First-principles data

compound	symmetry	case	functional	remark	result
pseudomorphic Si0.5Ge0.5/Si(001)	-	Ge atom (bonded to 2 Si at 2.40 to 2.41 Å and 1 Ge at 2.58 Å; 2.1 Å from the defect's centre; 2.2 Å into the Si0.5Ge0.5 from the interface) at a Ge vacancy (charge 0; 0.7 Å into the Si0.5Ge0.5 from the interface) in a stack	HSE06 ΔSCF	atoms' shifts narrowly missed their lab check; one small model of the interface; includes a wider rearrangement of the stack; atoms move off their sites	defect-induced shift in the Ge 2p binding energy of the same atom -0.05 eV
monoclinic ZrO2	-	chlorine–germanium defect pair (Cl_O–Ge_Zr), charge -1, on the O site with 3 Zr at 2.05 to 2.16 Å, atom: Ge with 4 O at 1.92 to 2.32 Å and 1 Cl at 2.49 Å, part of the defect	HSE06 ΔSCF on r²SCAN geometries	such values missed their lab check	Ge 2p XPS chemical shift vs. Ge on the Zr site (q = 0) -1.87 eV
Ge(001) with an overlayer of GeO2	-	Ge atom (bonded to 4 Ge at 2.43 to 2.46 Å; 2.8 Å from the defect's centre; 8.0 Å into the Ge from the interface) at interstitial H (charge -1; 7.8 Å into the Ge from the interface) in a stack	r²SCAN ΔSCF on HSE06 geometries	atoms' shifts narrowly missed their lab check; one small model of the interface	defect-induced shift in the Ge 2p binding energy of the same atom -0.38 eV
cubic Y2O3	Ia-3	fluorine–germanium defect pair (F_O–Ge_Y), charge -2, on the Y site with 6 O at 2.25 to 2.33 Å, atom: Ge with 2 O at 1.96 to 1.99 Å, part of the defect	r²SCAN ΔSCF	such values missed their lab check	Ge 2p XPS chemical shift vs. Ge on the Y site (q = +1) -3.74 eV; initial-state term of ΔE_B(Ge 2p) (reference: Ge on the Y site, defect charge +1) -3.02 eV; final-state contribution to the Ge 2p core-level shift relative to Ge on the Y site in charge state +1 -0.72 eV